cleavage of SiH₃N(CH₃)₂* into N(CH₃)₂* and SiH₃* on PtSi(011) terminated by Si (axis convention b < a < c)
functional: optB88-vdW//rev-vdW-DF2
remark: the same calculation in rev-vdW-DF2 missed its lab check
energy barrier for the surface reaction from the adsorbed initial state: 0.52 eV
transition-state energy referenced to the vapor-phase reactant: -0.91 eV

bilayer of α-In2Se3-type In2S3 (fourfold side down) in AbBcA AcCbA stacking, stacking listed bottom to top, anions in uppercase
functional: HSE06-D3(BJ) on r2SCAN+rVV10 geometries
remark: not checked against measurements; a layer's own planes slip at some shifts, so it may keep its form only by symmetry; sensitive to the layer spacing, which this method didn't relax
energy relative to AbBcA BaAcB stacking: 134.83 meV per unit cell

an O vacancy with added N near the interface of amorphous Al2O3 on bixbyite In2O3(001), 0.1 Å into the amorphous Al2O3 from interface 1
functional: HSE06 hybrid DFT
remark: one site in one model
integrated spin density in charge state +3: 0.00 μ_B
shortest bond length of the N atom, to O, charge state +3: 1.201 Å
IAO charge of the N atom, charge state +3: -0.09 e

YPd₂In (Fm3̄m, No. 225), geometry optimized at the r²SCAN level
functional: HSE06 + Boltzmann transport with a constant mean free path
remark: not checked against measurements; the lattice has imaginary phonons at 295 K in one or more functionals
transverse orbital magnetoresistance ratio averaged over three axes for field times mean free path of 100 T nm: 1.2 %
transverse orbital magnetoresistance ratio averaged over three axes for field times mean free path of 1000 T nm: 33 %
three-axis-averaged longitudinal orbital magnetoresistance at Bλ = 100 T·nm: 0.49 %
three-axis-averaged longitudinal orbital magnetoresistance at Bλ = 1000 T·nm: 12 %